Simulation summary

Within CCSD(T) with measured sublimation enthalpies, the reaction Ir(MeCp)(chd)(g) → Ir(s) + chd(g) + 17/18 cyclo[C(CH2)CHCHCHCH](g) + 1/3 CH4(g) (chd: 1,3-cyclohexadiene) is found to have a reaction enthalpy at 298 K of 0.90 eV. the reaction 2 Al(CH3)3(g) + 5 MoO2Cl2(g) → Mo(s) + 4 MoOCl2(g) + 2 AlCl(g) + 6 CO(g) + 9 H2(g) was studied in ωB97M(2) with measured sublimation enthalpies (remark: the same calculation in ωB97M-V missed its lab check), where its reaction enthalpy at 298 K equals 15.19 eV. the reaction Ru(acac)3(g) + 9/2 H2(g) → Ru(s) + 3 CH3CCH(g) + 3 C2H2(g) + 6 H2O(g) (acac: acetylacetonate) was studied in ωB97M(2) with measured sublimation enthalpies (remark: the same calculation in ωB97M-V missed its lab check), where its reaction enthalpy at 298 K equals 9.41 eV.